{"compound": "V_O near the a-SiO2/a-InGaZnO4 interface, model 2", "system": "distance from interface 1 into the amorphous InGaZnO4: 0.5 Å", "method": "r²SCAN", "remark": "one site in one model; one charge is only metastable; the glass itself may hold the carrier; includes a wider rearrangement of the stack; the same calculation in HSE06 missed its lab check", "E_t − E_v (+1/0), a-InGaZnO4 [eV]": 1.67}
{"compound": "interstitial H near the interface of amorphous Al2O3 on amorphous InGaZnO4", "system": "0.5 Å into the amorphous InGaZnO4 from interface 1, bonded to 1 O at charge +1, bonded to 1 Ga + 1 Zn at charge -1", "method": "HSE", "remark": "one site in one model; a metastable level; this method missed its lab check", "E_t − E_v (0/-1), a-InGaZnO4 [eV]": 1.85, "depth of the (0/-1) defect level below the conduction band edge of amorphous InGaZnO4 [eV]": 0.77, "E_t − E_v (0/-1), a-Al2O3 [eV]": 1.46, "depth of the (0/-1) defect level below the conduction band edge of amorphous Al2O3 [eV]": 3.98}